Computed values

Compound  System  Functional  Spin population summed over all C atoms [electrons]  Spin population summed over all Cl atoms [electrons]  Spin population summed over all O atoms [electrons]  Spin population summed over all Si atoms [electrons]
4H-carborundum  Cl-O pair (Cl(C)–O(i)), polytype 4H, quasicubic (k) C lattice site, defect charge 0, total spin 1/2, point group ≈ Cs  DD-PBE0 on HSE06 geometries  0.29  0.02  0.00  0.69